Calculated properties

With PET-OMat-S+D3(BJ) (machine-learned potential), we obtain for Ti substituting for Ca in CaF2 (Fm-3m) (1 in 16) a substitution energy of 4.2 eV.
Calculations on a (010) slab of orthorhombic BaPd₂Al₅ (Immm) (d_slab = 11.0 Å) with HSEsol (remark: doubtful: it includes the strain energy of another functional's geometry) yield an E_surf of 1.3 J/m^2.